| Formula | Space group | System | experimental value | Functional | Remark | Result |
|---|---|---|---|---|---|---|
| Na2HgSnS3Te | Cm | in the unit cell of Ag2HgSnS3Te | - | r2SCAN | - | computed smallest direct gap 1.252 eV |
| Ni2AuCu3 | P4/mmm | - | - | SCAN | doubtful: the average over energy may be far from the value at the Fermi level itself, and can even change the other way | density of states within about 0.2 eV of the Fermi level 0.696 states/eV per atom |
| In2SbAs | P3m1 | - | - | PBEsol | - | lowest optical phonon at the zone centre (negative if imaginary) 31.86 cm⁻¹; mean lattice thermal conductivity at 300 K 8.864 W/(m K); lattice thermal conductivity across the c axis at 300 K 9.119 W/(m K); lattice thermal conductivity along the c axis at 300 K 8.352 W/(m K); mean lattice thermal conductivity at 300 K with a single isotope of each element 8.889 W/(m K) |
| Sn2Ge2S3Se | Cm | +2% biaxial strain parallel to (001) | - | r2SCAN | doubtful: it relaxed to a cell whose proportions differ from the given one's by over 8% | lowest optical phonon at the zone centre (negative if imaginary) 52.44 cm⁻¹ |
| ScRhNiIn | Imm2 | - | - | r2SCAN+rVV10 | - | density of states within about 0.4 eV of the Fermi level 0.610 states/eV per atom |
| Ti3InGa2 | P4/mmm | - | - | r2SCAN | - | volume 16.6 Å³/atom |
| anti-ThCr2Si2-type Gd2BiO2 | - | +2% biaxial strain parallel to (001) | - | r2SCAN | - | lowest optical phonon at the zone centre (negative if imaginary) 49.88 cm⁻¹ |
| Mg3Zr | P4/mmm | - | - | r2SCAN | doubtful | Drude plasma energy (along c) 2.949 eV |
| ZrFe5 | F-43m | P = 5 GPa | - | r2SCAN | - | lattice constant a 6.811 Å; density 7.789 g/cm³; mean distance to the nearest neighbour 2.539 Å; mean distance from the Zr site to its 16 nearest neighbours 2.856 Å |
| Sc3Pd2Ni | P4/mmm | -1% strain applied along the [110] axis | - | r2SCAN | - | mean transverse strain 0.335 % |
| MgTiNiCu | F-43m | - | - | MACE-MPA-0 (machine-learned potential) | - | lowest optical phonon at the zone centre (negative if imaginary) 101.6 cm⁻¹ |
| InAlN2 | P3m1 | +0.5% biaxial strain in the (11-20) plane | Al0.5In0.5N (alloy, wurtzite, P63mc): optical gap 2.56 eV (film, sputtered on sapphire, degenerate n-type 10^20-10^21 cm-3, Burstein-Moss shifted) | evGW0@r2SCAN | - | computed smallest direct gap 2.071 eV |